DFT results

| Compound | System | Theory | Remark | Thermodynamically stable charge state for all Fermi levels in the InP gap [e] |
|---|---|---|---|---|
| interstitial H near the HfO₂/In-terminated InP(001) interface | 4.5 Å into the InP from interface 2, the lower cation-terminated (001) face of InP against HfO2, bonded to 1 H at charge +1, bonded to 1 In at charge -1 | HSE06 hybrid DFT | one site in one model; shallow levels aren't counted; the defect moves or rebonds away from this site; its depth differs with its charge | 1 |